| compound | symmetry | system | theory | remark | result | lab value |
|---|---|---|---|---|---|---|
| molybdic oxide-II | - | temperature: 300 | r2SCAN+D4 | - | lattice thermal conductivity in its best direction at 300 K by the Boltzmann equation in r2SCAN 12.44 W/(m K); mean lattice thermal conductivity with one isotope of each element at 300 K by the Boltzmann equation in r2SCAN 8.21 W/(m K); share of the heat-carrying phonons' scattering that is by four-phonon collisions at 300 K by the Boltzmann equation in r2SCAN 11.3 %; free path beyond which half of the heat is carried at 300 K by the Boltzmann equation in r2SCAN 15.4 nm; lattice thermal conductivity along a at 300 K by the Boltzmann equation in r2SCAN 9.45 W/(m K); lattice thermal conductivity along b at 300 K by the Boltzmann equation in r2SCAN 12.44 W/(m K) | - |
| CuSiB₆ | Pbca | spin polarization neglected | HSE06 | - | calculated band gap 1.8 eV | - |
| PbCoSiO4 | P21 | - | Boltzmann equation in r2SCAN+U | without scattering by spins | ratio of the best direction's lattice thermal conductivity to the worst's at 300 K by the Boltzmann equation in r2SCAN+U 1.36; lattice thermal conductivity in its worst direction at 300 K by the Boltzmann equation in r2SCAN+U 0.88 W/(m K); mean lattice thermal conductivity at 300 K by the Boltzmann equation in r2SCAN+U 1.06 W/(m K) | - |
| KMoF₄ | P2₁/c | temperature: 300 | r²SCAN | without scattering by spins | lattice thermal conductivity in its best direction at 300 K by the Boltzmann equation in r2SCAN 0.98 W/(m K); mean lattice thermal conductivity with one isotope of each element at 300 K by the Boltzmann equation in r2SCAN 0.85 W/(m K); lattice thermal conductivity along a at 300 K by the Boltzmann equation in r2SCAN 0.77 W/(m K); lattice thermal conductivity along b at 300 K by the Boltzmann equation in r2SCAN 0.87 W/(m K); lattice thermal conductivity along c at 300 K by the Boltzmann equation in r2SCAN 0.85 W/(m K) | - |
| FeIr | P4/mmm | - | r²SCAN | - | net magnetic moment 0.0 μB/atom | - |
| Ra2PdV2O8 | C2/m | - | r²SCAN | - | volume 19 Å³/atom | - |
| Be6SiS8 | P-42m | temperature: 300, mass of: Si, mass: 216.0 | Boltzmann equation in PET-MAD, on a structure that the potential relaxed and DFT didn't, with Si's mass set to 216 | - | mean lattice thermal conductivity at 300 K by the Boltzmann equation in a learned potential, with one element's mass changed 27.65 W/(m K); lattice thermal conductivity in its best direction at 300 K by the Boltzmann equation in a learned potential, with one element's mass changed 31.09 W/(m K); lattice thermal conductivity in its worst direction at 300 K by the Boltzmann equation in a learned potential, with one element's mass changed 20.77 W/(m K); ratio of the best direction's lattice thermal conductivity to the worst's at 300 K by the Boltzmann equation in a learned potential, with one element's mass changed 1.50; mean lattice thermal conductivity with one isotope of each element at 300 K by the Boltzmann equation in a learned potential, with one element's mass changed 29.37 W/(m K); mean width of the phonons, as a share of their frequency, at 300 K by the Boltzmann equation in a learned potential, with one element's mass changed 0.43 % | - |
| germanium monotelluride | P6₃mc | gap: HSE06, wavelength: 589, thickness: 500 | r2SCAN with independent particles and HSE06's gap, at long wavelengths | - | long-wave refractive index by independent particles 2.88; long-wave birefringence by independent particles 0.500 | GeTe (distorted rock-salt, R3m): refractive index = 6 (electronic part, low-frequency (long-wavelength) limit) |
| Cu₃WO₆ | Pa-3 | temperature: 300 | r2SCAN+U | without scattering by spins | lattice thermal conductivity in its best direction at 300 K by the Boltzmann equation in r2SCAN+U 1.60 W/(m K); mean lattice thermal conductivity with one isotope of each element at 300 K by the Boltzmann equation in r2SCAN+U 1.60 W/(m K); lattice thermal conductivity along a at 300 K by the Boltzmann equation in r2SCAN+U 1.60 W/(m K); lattice thermal conductivity along b at 300 K by the Boltzmann equation in r2SCAN+U 1.60 W/(m K); lattice thermal conductivity along c at 300 K by the Boltzmann equation in r2SCAN+U 1.60 W/(m K) | - |
| Pb₂TeI₂ | R-3m | - | r2SCAN+rVV10 | - | formation energy -0.6 eV/atom | - |
| Cs₄MgBi₂ | I4/mcm | (100) surface plane | r²SCAN | - | work function 1.6 eV | - |
| LiAgSiP₂ | I2₁2₁2₁ | temperature: 300 | Boltzmann equation in PET-MAD, on a structure that the potential relaxed and DFT didn't | - | share of the lattice thermal conductivity that is tunnelling between modes at 300 K by the Boltzmann equation in a learned potential 12.00 %; share of the heat-carrying phonons' scattering that is by four-phonon collisions at 300 K by the Boltzmann equation in a learned potential 16.0 %; free path beyond which half of the heat is carried at 300 K by the Boltzmann equation in a learned potential 29.9 nm; lattice thermal conductivity along a at 300 K by the Boltzmann equation in a learned potential 2.33 W/(m K); lattice thermal conductivity along b at 300 K by the Boltzmann equation in a learned potential 1.66 W/(m K); lattice thermal conductivity along c at 300 K by the Boltzmann equation in a learned potential 1.79 W/(m K) | - |
| strontium germanate | Pm-3m | temperature: 300 | Boltzmann equation in PET-MAD, on a structure that the potential relaxed and DFT didn't | - | mean lattice thermal conductivity at 300 K by the Boltzmann equation in a learned potential 11.30 W/(m K); lattice thermal conductivity in its best direction at 300 K by the Boltzmann equation in a learned potential 11.30 W/(m K); lattice thermal conductivity in its worst direction at 300 K by the Boltzmann equation in a learned potential 11.30 W/(m K); ratio of the best direction's lattice thermal conductivity to the worst's at 300 K by the Boltzmann equation in a learned potential 1.00; mean lattice thermal conductivity with one isotope of each element at 300 K by the Boltzmann equation in a learned potential 11.42 W/(m K); mean width of the phonons, as a share of their frequency, at 300 K by the Boltzmann equation in a learned potential 2.71 % | - |
| W₅Ir₂B₁₄ | Pmmn | - | r²SCAN | - | density 12.21 g/cm³; energy above competing phases 44 meV/atom; cohesive energy 7.01 eV/atom; states at Fermi level 0.20 per eV per atom | - |
| Ti₂NbH₇ | P-3m1 | - | r²SCAN | - | volume 7 Å³/atom | - |
| Zr₇NbW | R3 | - | r²SCAN | - | shear modulus 38 GPa; Young's modulus 101 GPa | - |
| CdMn₃SeS₃ | P3m1 | temperature: 300 | Boltzmann equation in r2SCAN | - | mean width of the phonons, as a share of their frequency, in r2SCAN at 300 K 2.4 %; share of the lattice thermal conductivity that is tunnelling between modes at 300 K by the Boltzmann equation in r2SCAN 2.82 % | - |
| dicopper oxide | Cmce | - | r2SCAN+U | - | shear modulus 8 GPa; Young's modulus 24 GPa | Cu2O (cuprite, Pn-3m): shear modulus = 10.35 GPa, Young's modulus = 30.12 GPa |
| Cu₂ZnGaTe₄ | I-42m | spin-orbit: if heavy | the Boltzmann equation for a metal (on r2SCAN's electron-phonon coupling, with PBEsol's spin-orbit correction) | - | phonon-limited resistivity at 300 K in r2SCAN, with any correction for spin-orbit coupling 37.68 μΩ cm; phonon-limited resistivity at 300 K along the best direction in r2SCAN, with any correction for spin-orbit coupling 36.16 μΩ cm; ratio of the highest to the lowest resistivity by direction in r2SCAN, with any correction for spin-orbit coupling 1.14; mean free path of electrons at 300 K in r2SCAN, with any correction for spin-orbit coupling 8.7 nm; Drude lifetime of the electrons at 300 K 16.9 fs; resistivity at 300 K of a square wire 8 nm wide in r2SCAN, with any correction for spin-orbit coupling 59.2 μΩ cm | - |
| HfTiNb4O8N4 | C2/m | (010) surface | r²SCAN | - | surface energy 0.8 J/m2 | - |
| L12 lanthanum tristannide | - | - | anisotropic Eliashberg theory in r2SCAN | - | superconducting temperature by anisotropic Eliashberg theory in r2SCAN 6.5 K | superconducting temperature = 6.4 K |
| DyPdCuSi₂ | I-4m2 | - | r²SCAN | - | phonon-limited resistivity at 300 K along the best direction in r2SCAN 8.34 μΩ cm; ratio of the highest to the lowest resistivity by direction in r2SCAN 1.61; phonon-limited resistivity at 77 K by Ziman's formula in r2SCAN 1.67 μΩ cm; rise of the phonon-limited resistivity with temperature at 300 K in r2SCAN 0.376 % per K; Drude lifetime of the electrons at 300 K in r2SCAN 14.1 fs; plasma energy in r2SCAN 5.58 eV | - |
| CeHf₇O₁₆ | P1 | - | r²SCAN | - | lattice thermal conductivity along a at 300 K by the Boltzmann equation in r2SCAN 6.14 W/(m K); lattice thermal conductivity along b at 300 K by the Boltzmann equation in r2SCAN 6.20 W/(m K); lattice thermal conductivity along c at 300 K by the Boltzmann equation in r2SCAN 5.89 W/(m K); free path beyond which half of the heat is carried at 300 K by the Boltzmann equation in r2SCAN 54.4 nm; mean lattice thermal conductivity with one isotope of each element at 300 K by the Boltzmann equation in r2SCAN 5.91 W/(m K); share of the heat-carrying phonons' scattering that is by four-phonon collisions at 300 K by the Boltzmann equation in r2SCAN 3.7 % | - |
| lanthanum monosulfide | P6₃/mmc | (20-23) surface plane | r²SCAN | - | work function 2.5 eV | LaS (phase not stated): work function = 4.15 eV (1700 K, thermionic emission) |